Ba2O(SO4) [Ibam] | DFT (r2SCAN) | magnetic moment per atom 0.00 Bohr magnetons per atom